r2SCAN predicts that LiYSeTe [R3m] has a mean atomic volume of 25.9 Å^3/atom.
MACE-MPA-0 (machine-learned potential) predicts that Y4Sn3Ge [Cm, no. 8] has a bulk modulus of 66 GPa.
PBEsol gives Cs2AgAuTe2 [P-6m2, no. 187] (uniaxial [0001] strain of -1%) (remark: without LO-TO splitting) a highest-frequency Γ mode without LO–TO splitting of 144 cm-1.
r2SCAN gives AgAl7 [P4/mmm, no. 123] an e-ph resistivity at room temperature (I ∥ ab) of 4.465 uOhm cm, a phonon-limited resistivity along the c axis at room temperature of 5.925 uOhm cm, a λ of 0.457 and an electron mean free path at room temperature of 14.30 nm.